First-principles data

With r²SCAN+rVV10, we obtain for I222 Ag2BaSnSe4(010) grown on P63/mmc CaIn2P2(0001) a work of separation of 1.12 J/m², a shortest distance across of 2.51 Å and an interface dipole of 0.86 eV.